3C-SiC (F-43m) with Sb on 6.25% of the Si sites (3.0×10²¹ cm⁻³) (periodic array of neutral dopants, at the undoped r2SCAN lattice, no spin-orbit coupling) was studied in LAK on r²SCAN geometries (remark: not checked against measurements), where its doped-to-undoped band velocity ratio at the Fermi surface, corrected for supercell band folding equals 1, its retained spectral weight (unfolded band, Fermi surface) equals 99 %, its Sb character of the band at the Fermi surface equals 14 % and its pre-doping band weight on the replaced atom at E_F equals 4.8 %.